formula  case  functional  remark  only stable charge state within the gap of amorphous HfO₂ [e]
La substituting for Hf near the a-HfO₂/a-SiO₂ interface  within a-SiO₂, 0.4 Å beyond interface 2, first shell of 7 O  DFT (r2SCAN)  one site in one model; shallow levels aren't counted  -1